{"formula": "InGaZnO4 (amorphous, quench rate = 3 K/ps)", "case": "O atom (bonded to 1 In, 1 Ga and 1 Zn; 3.31 Å from the defect) at interstitial H (charge -1; as H on metal; nearest metals Zn at 1.6 Å, Zn at 1.8 Å, Ga at 3.0 Å, Zn at 3.4 Å and Zn at 3.4 Å)", "xc": "r²SCAN", "remark": "such values missed their lab check; a learned potential made the glass; usually not the lowest form at this charge; includes a lasting rearrangement of the glass", "¹⁷O NMR quadrupolar coupling parameter C_Q [MHz]": 4.32, "asymmetry η_Q of the quadrupole coupling tensor": 0.36}
{"formula": "TiN(111) with θ(O) = 1 at the next N sites and θ(H) = 1/3 on top of the O", "case": "reaction C5H13O2Si* + H* → C3H8 + C2H6O2Si* at a full inhibitor layer of trimethoxy(propyl)silane (bound by Si(nPr)(OMe)3 + H* → SiC5H13O2* + CH4O; 1.8 per nm²), surface cell area 1.62 nm²", "xc": "transition-state theory on optB88-vdW//r2SCAN+rVV10", "remark": "r2SCAN+rVV10 missed its lab check on layers' densities and losses; a higher saddle may lie on the way", "activation energy of the forward reaction from the local Arrhenius slope at 250 °C [eV]": 1.80, "common logarithm of the forward-reaction rate coefficient in s⁻¹ at 250 °C": -4.0, "base-10 logarithm of the reverse rate coefficient in s⁻¹ at 250 °C": 10.9}
{"formula": "SnCl4 on the Si(100)-(2×1):H surface, one H on every dimer atom", "case": "non-dissociative adsorption, θ = 0.85 nm⁻²", "xc": "ωB97M-V//r2SCAN+rVV10", "remark": "not checked against measurements; at best metastable, as a reacted form is lower in r2SCAN+rVV10", "adsorption energy, defined as E(adsorbate/surface) − E(surface) − E(free adsorbate) [eV]": -0.51}
{"formula": "clean Si0.5Ge0.5(001)-(2×1) strained to Si (−2.0%)", "case": "reaction SiH2Cl2(g) → SiHCl2* + H* (dissociative adsorption) at the two atoms of one dimer (bare Si and bare Si), 2.36 nm² supercell", "xc": "HSE06-D3(BJ)//r2SCAN+rVV10", "remark": "not checked against measurements; one random arrangement of the alloy", "adsorption energy of the reactant before it reacts (negative values mean binding) [eV]": -0.63, "reaction energy ΔE, separated reactants → product [eV]": -2.45}